tin nitride in P31c, substitutional Bi impurity at the Sn site (Bi_Sn) (site 1 of 2), substitution level 1/12 by r²SCAN (remark: doubtful) → net spin moment of the cell 0.489 μB, largest spin moment on one atom 0.117 μB
AuBi2, (111) film, about 8 Å thick, with Sn for the outermost Bi by GGA-PBE → work function 4.01 eV
CsCl-type potassium chloride(110) surface, 8.1 Å slab by GGA-PBEsol → electron affinity 1.42 eV; vs lab value: KCl (Fm-3m): electron affinity 0.413 eV
β-germanium nitride(0001) surface in P6_3/m, 6.2 Å slab by HSE06+D3(BJ) → calculated band gap 2.16 eV
LaMnCoGe in R3m by GGA-PBEsol → net moment 0.67 μB/atom
Sc3Ga2AlN6 in Cm, S substituting for N (site 4 of 6), 1 in 18 by LDA (remark: doubtful) → net spin moment of the cell 0.182 μB, largest spin moment on one atom 0.038 μB
CoNiSi4 in P4/mmm by r²SCAN → bulk modulus 189 GPa
HfTiGe2Si2(110) surface in F222, 6.5 Å slab by GGA-PBEsol → mean distance to the nearest neighbour 2.484 Å, distance between the film's outermost nuclei 6.072 Å, shortest distance between two atoms 2.431 Å